Formula & System & Method & Remark & Gallium-71 quadrupolar coupling C_Q [MHz] & Asymmetry parameter η of the electric field gradient tensor \\
\hline
InGaZnO$_4$ in a low-density amorphous state at 5.24 g/cm³ & Ga atom (bonded to 4 O; 3.37 Å from the defect) at an O vacancy holding one H (charge +1; as H on metal; the missing O was bonded to 2 In and 2 Zn; nearest metals In at 2.0 Å, Zn at 2.2 Å, In at 2.2 Å, Zn at 2.3 Å and Ga at 3.4 Å) & r2SCAN & such values missed their lab check; a learned potential made the glass & 23.6 & 0.06 \\